DFT results

Formula & Symmetry & System & Theory & Result \\
\hline
Sc5Hf3N8 & R-3m & F substituting for N (next to 2 Hf and 4 Sc), 1 in 16 & r²SCAN & lattice constant a 6.383 Å; lattice constant c 15.63 Å; mean distance from the doped site to its 6 nearest neighbours 2.369 Å; change in volume per atom 0.627 % \\
AlGa2N2As & P3m1 & - & r²SCAN & lattice constant a 3.401 Å; lattice constant c 17.15 Å \\
ZnMg2SSe2 & Cmc21 & - & HSE06 & lattice constant a 12.36 Å; lattice constant b 7.085 Å; lattice constant c 6.588 Å \\
Ba2MgO3 & C2/c & - & r²SCAN & lattice constant a 5.905 Å; lattice constant b 11.41 Å; lattice constant c 12.62 Å; β of the conventional cell 93.00 ° \\